With PET-MAD, harmonic, on a structure that the potential relaxed and DFT didn't, we obtain for orthorhombic CuAgY2O4 (Amm2, orthorhombic) a frequency of the softest zone-centre optic mode with a machine-learning interatomic potential (negative when imaginary) of -26 cm⁻¹, a highest zone-centre mode wavenumber from an ML force field neglecting LO/TO splitting of 588 cm⁻¹, a MLIP-predicted frequency of the softest cell-doubling mode (negative for an unstable mode) of -154 cm⁻¹, a largest imaginary phonon frequency from a machine-learning potential (given as negative, 0 if none) of -154 cm⁻¹ and a phonon ω_max (MLIP) of 656 cm⁻¹.

With r2SCAN+rVV10, we obtain for cubic AuGeP (P2_13, cubic) a mean atomic volume of 18 Å^3/atom.

Calculations on the (100) surface of cubic Fe3Mo2Si (P4_332, cubic) with r2SCAN yield a surface formation energy of 2.9 J/m².

Calculations on monoclinic AgCsI2 (C2/c, monoclinic) with r2SCAN yield a calculated density of 4.60 g/cm^3, a decomposition energy (negative if stable) of 11 meV/atom and an atomization energy per atom of 2.57 eV per atom.

Calculations on tetragonal V4Mn5Mg7O16 (P4mm, tetragonal) with r2SCAN+U yield a shear modulus of 99 GPa and a modulus of elasticity of 248 GPa.

Calculations on Mn2FeRuO6 (R-3) with r2SCAN+U yield a net magnetization of 0.2 Bohr magnetons per atom.

With r2SCAN, we obtain for orthorhombic GaAuSiO5 (Pmma, orthorhombic) a net magnetization of 0.0 Bohr magnetons per atom.

Calculations on monoclinic Ti2CdSe4 (C2/m, monoclinic) with r2SCAN yield a bulk modulus B of 60 GPa.

With r2SCAN, we obtain for monoclinic Pd13Ni3Te2 (C2/m, monoclinic) a shear modulus of 35 GPa and a modulus of elasticity of 97 GPa.

With r2SCAN+D3, we obtain for monoclinic As2O3 (Cc, monoclinic) an interlayer slip barrier per unit area of 2.39 meV Å⁻² and an interlayer sliding barrier (at the harder gap if there are two) of 2.39 meV Å⁻².

Calculations on Pr2Cd3Sb4 (Pnma) with r2SCAN+rVV10 yield a ΔE_f of -0.7 eV per atom.

Calculations on orthorhombic PtCs2As2 (Cmcm, orthorhombic) with r2SCAN yield a calculated density of 5.89 g/cm^3, a decomposition energy (negative if stable) of -24 meV/atom and an atomization energy per atom of 3.21 eV per atom.

With r2SCAN, we obtain for monoclinic Mo2Ba3As4 (C2/m, monoclinic) a calculated density of 5.67 g/cm^3, a decomposition energy (negative if stable) of 36 meV/atom, an atomization energy per atom of 4.15 eV per atom and a density of states at the Fermi energy of 0.50 per eV per atom.

Calculations on the (110) surface of orthorhombic BiCdNa2KO (Cmcm, orthorhombic) with r2SCAN+rVV10 yield a surface formation energy of 0.4 J/m².

Calculations on niningerite (MgS) with r2SCAN+rVV10 yield a ΔE_f of -1.7 eV per atom. Experimentally, it has a formation enthalpy of -347 kJ/mol (298 K).

Calculations on monoclinic RuNiLa2O6 (P2_1/c, monoclinic) with r2SCAN yield a maximum on-site magnetic moment of 1.57 μB and a magnetic energy difference ΔE = E_other − E_FM (lowest-energy other order) of -11 meV per magnetic atom.

With a learned potential, on a structure that the potential relaxed and DFT didn't, we obtain for Ag2InI5 (C2) a mean atomic volume of the structure optimised with a machine-learned potential and not with DFT of 37.09 Å^3/atom, a MLIP formation energy (MLIP-relaxed structure, no DFT relaxation) of -0.436 eV per atom and a ML-potential decomposition energy (negative if stable, structure relaxed by the potential and not by DFT) of 32 meV/atom.

With r2SCAN, we obtain for rhombohedral CrMgN2 (R-3m, rhombohedral) a maximum on-site magnetic moment of 1.89 μB, a magnetization of 0.63 T and a magnetic energy difference ΔE = E_other − E_FM (lowest-energy other order) of 10 meV per magnetic atom.

Calculations on YNbF6 (P21/m) with r2SCAN+rVV10 yield a net magnetization of 0.0 Bohr magnetons per atom.

Calculations on orthorhombic PtSc (Cmcm, orthorhombic) with r2SCAN yield a ΔE_f of -1.3 eV per atom. Experiment gives PtSc (phase not stated) a formation enthalpy of -209.6 kJ/mol (298 K, high temperature calorimetry).

Calculations on orthorhombic GaNiF5 (C222_1, orthorhombic) with PET-OMat, harmonic, on a structure that the potential relaxed and DFT didn't yield a frequency of the softest zone-centre optic mode with a machine-learning interatomic potential (negative when imaginary) of 103 cm⁻¹, a highest zone-centre mode wavenumber from an ML force field neglecting LO/TO splitting of 570 cm⁻¹, a MLIP-predicted frequency of the softest cell-doubling mode (negative for an unstable mode) of 50 cm⁻¹, a largest imaginary phonon frequency from a machine-learning potential (given as negative, 0 if none) of 0 cm⁻¹, a phonon ω_max (MLIP) of 588 cm⁻¹ and a ⟨ω_ph⟩ (ML potential) of 285 cm⁻¹.

Calculations on monoclinic W5Nb3Mg2 (P2_1/m, monoclinic) with r2SCAN yield a ΔE_f of 0.0 eV per atom.

Calculations on CaNi3Se4 (R-3m) with r2SCAN yield a calculated density of 5.55 g/cm^3, a decomposition energy (negative if stable) of 199 meV/atom, an atomization energy per atom of 3.91 eV per atom and a density of states at the Fermi energy of 0.50 per eV per atom.

With r2SCAN+U, we obtain for gamma-WFe2O6 a ΔE_f of -1.9 eV per atom.

Calculations on the (111) surface of SnPo (Fm-3m) with r2SCAN+rVV10 yield a surface formation energy of 0.4 J/m².

Calculations on Cr2SnBi (P-6m2) with r2SCAN+rVV10 yield a calculated density of 8.17 g/cm^3, an atomization energy per atom of 3.25 eV per atom and a density of states at the Fermi energy of 0.443 per eV per atom.

Calculations on Cr2IrSe5 (Cm) with r2SCAN+rVV10 yield a ΔE_f of -0.6 eV per atom.

With r2SCAN+U+rVV10, we obtain for monoclinic VSnF4 (C2/c, monoclinic) (remark: the magnetic order is undecided) a maximum on-site magnetic moment of 2.26 μB, a magnetization of 0.43 T and a magnetic energy difference ΔE = E_other − E_FM (lowest-energy other order) of 0.0 meV per magnetic atom.

With r2SCAN, we obtain for hexagonal Fe8MgLuB2 (P6/mmm, hexagonal) a ΔE_f of -0.1 eV per atom.

Calculations on hexagonal Al2RuSi (P6_3/mmc, hexagonal) with r2SCAN yield a ΔE_f of -0.5 eV per atom.

With r2SCAN, we obtain for monoclinic BiSr3O5 (C2/c, monoclinic) a mean atomic volume of 17 Å^3/atom.

With r2SCAN+U, we obtain for triclinic MoV2O5 (P-1, triclinic) a calculated density of 5.28 g/cm^3 and a decomposition energy (negative if stable) of 9 meV/atom.